Computed values

Calculations on glycine sodium nitrate [Cc, no. 9] with r2SCAN yield a me* of 5.10 mₑ.

With r²SCAN+U, we obtain for MnCrAsO6 [P4_2nm, no. 102] a me* of 1.20 mₑ.

With r2SCAN, we obtain for rubidium aluminium molybdate [P-3m1, no. 164] a me* of 6.00 mₑ.

Calculations on Lu2Cu2O2SeS [P4mm, no. 99] with r2SCAN yield a me* of 0.30 mₑ.

Calculations on cesium gadolinium chromium oxide (CsGdCr2O8) [P-3m1, no. 164] with r2SCAN yield a me* of 2.20 mₑ.

With r2SCAN, we obtain for KPO3 [Pnma] a me* of 0.55 mₑ.

With r²SCAN+rVV10, we obtain for C2H8NO2P [P2_1/c, no. 14] a me* of 0.89 mₑ.

Calculations on strontium technetium hydride (SrTcH9) [P6_3/mmc, no. 194] with r2SCAN yield a me* of 1.30 mₑ.

With r²SCAN+rVV10, we obtain for C14H14ClNO2S [P-1, no. 2] a me* of 3.80 mₑ.

Calculations on rubidium iron oxide (Rb2Fe4O7) [P-31m, no. 162] with r²SCAN+U yield a me* of 7.00 mₑ.

With r²SCAN+rVV10, we obtain for C16H24CoKO10 [R3, no. 146] a me* of 34.00 mₑ.

Calculations on CaGeP2 [C2/c, no. 15] with r2SCAN yield a me* of 0.61 mₑ.

Calculations on yttrium iridium oxide (YIrO4) [P2_1/c, no. 14] with HSE06 yield a me* of 3.70 mₑ.

With r2SCAN, we obtain for zinc(II) sulfide [P3m1, no. 156] a me* of 0.20 mₑ. As measured, ZnS (phase not stated) has an electron mass of 0.28 m_e (at Γ).

With r²SCAN+U+rVV10, we obtain for manganese aluminum chloride (MnAlCl5) [C2/c, no. 15] a me* of 1.70 mₑ.

With r²SCAN+rVV10, we obtain for C16H28Cl2Pt [P-1, no. 2] a me* of 11.00 mₑ.

With r2SCAN, we obtain for yttrium zirconium oxide (Y2Zr8O19) [P-4m2, no. 115] a me* of 0.84 mₑ.

With r²SCAN+U, we obtain for Cr3TeO8 [P6_3mc, no. 186] a me* of 6.20 mₑ.

Calculations on ordered LiBr0.8Cl0.2 [P3m1, no. 156] with r2SCAN yield a me* of 0.63 mₑ.

With r2SCAN, we obtain for NdMnPO [P4/nmm] a me* of 4.00 mₑ.

With r2SCAN, we obtain for SrCaMgF6 [P-31c] a me* of 0.57 mₑ.

Calculations on ordered Sn0.5Ge0.5S2 [C2/m, no. 12] with r²SCAN+rVV10 yield a me* of 0.57 mₑ.

Calculations on rubidium iron bromide (RbFeBr3) [C2/c, no. 15] with r²SCAN+U+rVV10 yield a me* of 6.20 mₑ.

With r²SCAN+rVV10, we obtain for silver tantalum sulfide (AgTaS3) [P2_1/m, no. 11] a me* of 0.48 mₑ.